First-principles data

M-type gadolinium orthotantalate, lead replacing tantalum (PbTa), 1 in 4 by MS1 (remark: doubtful: it includes the strain energy of another functional's geometry) -> substitution energy 9.5 eV
GdCu5 (F-43m, cubic), manganese replacing copper (MnCu) (6-fold site), 1 in 20 by PET-OMat-S (machine-learned potential) -> substitution energy 0.7 eV
HfTaV2Ge2 (P4mm), Sc substituting for Hf, 1 in 4 by r2SCAN+D3(BJ)-ATM -> substitution energy -0.1 eV
In3BN4 (P-43m), Be substituting for B, 1 in 8 by vdW-DF3-opt2 (remark: doubtful: it includes the strain energy of another functional's geometry) -> substitution energy 0.1 eV
Li2CuRhO4 (P2/m), Al substituting for Cu, 1 in 4 by r2SCAN-L (remark: doubtful: it includes the strain energy of another functional's geometry) -> substitution energy -6.0 eV
CdI2-type silicon(IV) sulfide, manganese replacing silicon (MnSi), 1 in 9 by r2SCAN+rVV10 -> substitution energy -0.6 eV
Ru3Co4Ge2Si2 (P3m1, trigonal), manganese replacing ruthenium (MnRu) (7-fold site), 1 in 9 by PBEsol -> substitution energy -0.1 eV
damiaoite (PtIn2), ruthenium replacing platinum (RuPt), 1 in 8 by PBEsol (remark: doubtful) -> substitution energy 1.8 eV